Simulation summary

With rVV10, we obtain for SbBO3 (P-1) a hole effective mass (harmonic mean over directions) of 1.429 m_0.

Calculations on monoclinic Zn$_{3}$Ta$_{2}$O$_{8}$ (No. 15) with DFT (PBEsol) yield a formation energy per atom of -2.24 eV/atom.

Calculations on the (110) surface of WIr (P4/mmm) (5.8 Å film) with PET-OMat-S (machine-learned potential) yield a surface energy σ of 3.32 J m-2.

Calculations on orthorhombic PbCd$_{3}$SSe$_{3}$ (No. 25) with HSE06 hybrid DFT yield a calculated width of the largest electronic gap close to E$_{F}$ of 1.562 eV and a calculated highest occupied to lowest unoccupied eigenvalue gap of 1.562 eV.